Calculated properties

WMo2Ge6 (space group Fmmm)
functional: PBEsol
atomic volume: 14.9 Å^3/atom

HfTiTe3Se (space group P1, #1)
functional: rev-vdW-DF2
atomic volume: 27.3 Å^3/atom